Simulation summary

We ran hybrid DFT (HSE06) on Si on Al's site next to Zn on Al's site in α-Al2O3 in R-3c (remark: some electrons of Si_Al–Zn_Al(-4) may be the host's own; Si_Al–Zn_Al(-4) may not be converged) and found that its transition level ε(4-/2-) measured from the VBM is 8.09 eV and its transition level ε(4-/2-) measured down from the CBM is 0.01 eV.
When a F self-interstitial in CaF6Sn in R-3 is calculated with r2SCAN with HSE06 band edges, the emission linewidth at 300 K for electron capture by the 0 charge state is 0.99 eV.